Calculated properties

hexagonal MoZrS$_{4}$ in No. 187, neutral missing S atom (VS) (next to 3 Mo), 24-atom cell
functional: optB88-vdW
remark: doubtful
density of states N(E) averaged over approximately E$_{F}$ ± 0.4 eV: 0.334 states/eV per atom

Ruddlesden–Popper Ti$_{2}$Sr$_{3}$O$_{7}$, Ti-site Ta (TaTi), 1 in 4
functional: PBE
remark: doubtful
total magnetic moment per cell: 0.342 Bohr magnetons
maximum local spin moment: 0.202 Bohr magnetons

orthorhombic ordered Zr$_{0.5}$Ti$_{0.5}$Si$_{2}$ in No. 38, (010) face, 7.2 Å film
functional: PBEsol
vacuum work function: 4.42 eV

monoclinic Al$_{4}$SiO$_{8}$ in No. 12, O-site N (NO) (next to 4 Al), 6.25% N
functional: LAK
total magnetic moment per cell: 1 Bohr magnetons
maximum local spin moment: 0.534 Bohr magnetons

Ge₃SSeTe in P3m1, (112̄0)-oriented surface, 6.0 Å film
functional: PBEsol
average nearest-neighbor distance ⟨d$_{NN}$⟩: 2.479 Å
distance between the top and bottom atomic planes of the slab: 4.121 Å
shortest interatomic distance: 2.228 Å

rhombohedral ordered CdS$_{0.6}$Se$_{0.2}$Te$_{0.2}$ in No. 160
functional: PET-OMat-S (machine-learned potential)
K$_{0}$: 46 GPa

tetragonal ordered Hf$_{0.5}$Zr$_{0.5}$GeO$_{4}$ in No. 82
functional: PBEsol
E$_{mix}$ (ref. HfGeO$_{4}$ and ZrGeO$_{4}$, both I41/a): 0.362 meV atom⁻¹

monoclinic PtSnS$_{2}$Se$_{2}$ in No. 6, Se-site Sb (SbSe) (next to 2 Pt and 1 Sn), 1 in 8
functional: PBE
remark: doubtful: it includes the strain energy of another functional's geometry
ΔE$_{sub}$: 0.88 eV